DFT results

Crystal, Symmetry, System, Functional, Result
cubic TiNi2, Fd-3m, fixed TiMo2 cell, DFT (PBEsol), density of states N(E) averaged over approximately E_F ± 0.2 eV 1.727 states/eV per atom; electron spin polarization in an energy window around E_F 43.00 %; max. atomic spin moment m_s 0.617 Bohr magnetons
HfCr2AlC2, P63/mmc, -, PET-OMat-S (machine-learned potential), arithmetic mean of the Voigt and Reuss shear moduli 110.3 GPa; Hill-averaged Young's modulus 266.6 GPa; elastic constant C11 307.5 GPa; elastic constant C12 97.05 GPa; elastic constant C13 77.90 GPa; elastic constant C33 259.7 GPa
hexagonal IrNi5, P-62m, at a pressure of 8 GPa, HSEsol, net magnetization 0.81 μB per atom
tetragonal RbCdCl2Br, P4/mmm, -, CAM-B3LYP, V/N 30.6 Å^3/atom
Pt4Cd3Al, I4/mmm, -, DFT (PBEsol), elastic constant C33 242.3 GPa; elastic constant C44 71.13 GPa; isotropic Poisson ratio (VRH) 0.342; longitudinal wave velocity of the polycrystalline aggregate 4.189 km s⁻¹; transverse elastic wave velocity in the polycrystal 2.051 km s⁻¹; Θ_D (elastic) 271.8 K
orthorhombic FeGaIn, Pmmm, spin polarization neglected, DFT (r2SCAN), density of states N(E) averaged over approximately E_F ± 0.4 eV 0.750 states/eV per atom
ZrPt2S6, C2/m, "-1.5% uniaxial strain along [010], other dimensions held", CAM-B3LYP, computed lowest direct band-gap energy E_dir 4.742 eV
rhombohedral ordered Hg0.5Cd0.5S0.5Te0.5, R3m, -2% (0001) biaxial strain, SG4, strain energy 6.054 meV/atom; average of the two in-plane principal stresses (tension taken as positive) -1.582 GPa